First-principles data

Pb2TiS6 in P-3m1, #164, Al atom occupying a Pb lattice site, 1 in 8 | PBE+D3(BJ) (remark: doubtful: the moment doesn't fit the electron count, so bands are partly filled on this k-mesh) | net spin moment of the cell: 0.504 μB | largest spin moment on one atom: 0.018 μB
Al2SeS, sheet | HSE06@PBE (remark: doubtful) | ionization potential: 6.59 eV
SnGeO4 in P21/c, (010) surface, 7.0 Å film | DFT-PBEsol | theoretical band gap: 1.85 eV
ordered InSe0.5S0.5 in R3m, #160, atomically thin sheet, 4 layers | BLYP+D3 | cleavage energy: 0.46 J/m²
Al5ScN6 in Cm, #8, neutral N vacancy defect (site 2 of 6), 36-atom cell | hybrid DFT (HSE06) | theoretical widest gap near the Fermi level: 1.242 eV | theoretical gap between filled and empty levels: 1.178 eV | net spin moment of the cell: 1 μB | largest spin moment on one atom: 0.176 μB
Sn2TiS3Se3, atomically thin sheet | DFT-PBE (remark: doubtful) | electron affinity: 5.80 eV
WS2, P atom occupying a S lattice site in a sheet, 1 in 24 | HSEsol (remark: doubtful: the step to a band edge, which was taken from another method's bands, may not hold here) | theoretical gap between filled and empty levels: 0.282 eV
InSbSeTe2 in R3m, #160, atomically thin sheet, 1 layer | DFT (LDA) (remark: doubtful) | ionization potential: 5.05 eV